formula & case & theory & remark & vacuum level (VL) shift due to the adsorbate, referenced to the adsorbate-free surface [eV] \\
\hline
α-cristobalite SiO$_2$ (101) with silanol number α$_{OH}$ = 4.9 nm⁻² (single silanols) & adsorbed product of the step O-SiMe(OMe)2* + O3 → O-Si(OMe)2(OOOMe)* (earlier: SiMe(OMe)3 binds at O-H and loses OMe as MeOH), surface coverage 0.61 nm⁻² & r²SCAN on r²SCAN+rVV10 geometries & the product may have lower forms & -0.28 \\
pristine α-Al$_2$O$_3$(0001) & adsorbed atomic S, surface coverage 0.73 nm⁻² & r²SCAN on r²SCAN+rVV10 geometries & - & 0.13 \\
hydroxylated wurtzite ZnO(10$\bar{1}$0) with 3.0 terminal OH, 3.0 bridging OH and 3.0 H$_2$O per nm² & adsorbed product of the step O-H* + Zr(NMe2)4 → O-Zr(NMe2)3* + HNMe2, surface coverage 0.75 nm⁻² & r²SCAN on r²SCAN+rVV10 geometries & the product may have lower forms & 0.01 \\